- Zr(MeCp)(CH3) adsorbed on Si-terminated ZrSi2(021) (axes c < a < b): rev-vdW-DF2 shortest interfacial Zr–Si bond, adsorbate Zr to surface Si 2.63 Å, d_min(Zr_ads-Zr_surf) 3.30 Å, shortest interfacial C–Zr bond, adsorbate C to surface Zr 2.62 Å, shortest interfacial H–Zr bond, adsorbate H to surface Zr 2.25 Å, longest intra-adsorbate Zr-C bond length 2.54 Å, max. C-C bond length (adsorbate) 1.50 Å